Calculated properties

| formula | system | functional | remark | result |
|---|---|---|---|---|
| α-cristobalite SiO2(101) surface with a single-silanol density of 4.9 nm⁻² | reaction O-SiH2(NEt2)* + O → O-SiH(NEt2)* + OH (hydrogen abstraction by a radical; following O-H* + SiH2(NEt2)2 → O-SiH2(NEt2)* + HNEt2; the grafted Si is bonded to one O of the surface), 1.63 nm² cell | HSE06-D3(BJ)//r²SCAN+rVV10 | not checked against measurements; a lower path may exist; a spin crossing wasn't calculated; the path was followed in a higher electronic state; the saddle may be that of another motion | activation energy from the adsorbed state -0.01 eV; transition-state energy relative to the separated reactants -0.09 eV; activation energy of the reverse reaction starting from the adsorbed products 6.31 eV; overall barrier height, largest energy difference between any state and a later, higher one, counting desorption 5.93 eV |
| Si(001)-(2×1) with all other surface sites capped by H | reaction PH2C(CH3)3(g) → PHC(CH3)3* + H* (dissociative adsorption) at the two atoms of one dimer (bare Si and bare Si), 2.36 nm² cell | HSE06-D3(BJ)//r²SCAN+rVV10 | r2SCAN+rVV10 missed its lab check on barriers | activation energy from the adsorbed state 0.67 eV; transition-state energy relative to the separated reactants -1.16 eV; activation energy for the back reaction 1.57 eV |